{"compound": "Si(111), with one H on each top Si atom, then modified (H replaced by I: 0.9 per nm²)", "system": "recoil ejection of SiI from the surface, kick along the outward normal to the group SiI as a whole, which has 3 Si-Si bonds to the surface and whose Si lies 2.49 Å below the highest atom, 1.15 nm² cell at 0 K, one trajectory after a recoil of 30.81 eV", "method": "r²SCAN molecular dynamics", "kinetic energy of the SiI along the normal (at 63.31 fs) [eV]": 21.15, "kinetic energy of the SiI along the normal (at 73 fs) [eV]": 20.53}